Computed values

* Ti3Sc5N8 (R-3m, #166), neutral v(N): DFT (r2SCAN) net magnetic moment of the vacancy supercell relative to the pristine supercell 0.00 μB
* AgC2O2 (P2_1/c, #14), neutral v(O): r²SCAN+rVV10 net magnetic moment of the vacancy supercell relative to the pristine supercell 0.00 μB
* Gd2BaSi3O10 (P2_1/m, #11), neutral v(Si): DFT (r2SCAN) net magnetic moment of the vacancy supercell relative to the pristine supercell 0.00 μB
* ThCu2Rb2S4 (C2/m, #12), neutral v(Cu): DFT (r2SCAN) net magnetic moment of the vacancy supercell relative to the pristine supercell 0.02 μB